* O5Sr2W [Pnma]: r2SCANh volume 13.6 Å³ per atom
* Au3S3Sb [R3c], temperature: 300: HSE06 lattice thermal conductivity in its best direction at 300 K by the Boltzmann equation in HSE06 1.54 W/(m K), mean lattice thermal conductivity with one isotope of each element at 300 K by the Boltzmann equation in HSE06 1.28 W/(m K), share of the heat-carrying phonons' scattering that is by four-phonon collisions at 300 K by the Boltzmann equation in HSE06 23.0 %, free path beyond which half of the heat is carried at 300 K by the Boltzmann equation in HSE06 17.0 nm, lattice thermal conductivity along a at 300 K by the Boltzmann equation in HSE06 1.14 W/(m K), lattice thermal conductivity along b at 300 K by the Boltzmann equation in HSE06 1.14 W/(m K)